We ran PBEsol on Bi1 Ge1 Li1 Se3 [P3m1, No. 156] and found that its orientationally averaged effective hole mass (harmonic average) is 0.429 m0, its Voigt–Reuss–Hill shear modulus is 25.85 GPa, its Young's modulus (Voigt–Reuss–Hill average) is 65.04 GPa, its stiffness matrix element C11 is 90.03 GPa and its stiffness matrix element C12 is 27.84 GPa.
When HgZn3S4 [P3m1] (+2% biaxial strain in the (0001) plane, other dimensions held) is calculated with TASK, the orientationally averaged effective hole mass (harmonic average) is 0.595 m0.
We ran r2SCAN on palmierite-type Sr3V2O8 (+1.5% uniaxial strain along [1-100]) (remark: doubtful) and found that its orientationally averaged effective hole mass (harmonic average) is 2.129 m0.
When O4 Pb2 Si1 [Pnma, No. 62] is calculated with PBEsol, the orientationally averaged effective hole mass (harmonic average) is 1.396 m0.